Calculations on a Cl interstitial (Cl_i) in 1T-hafnium(IV) sulfide (space group P-3m1) with DD-RSH-CAM yield a distance from the Cl atom to its nearest neighbour, Hf (charge -1) of 2.53 Å.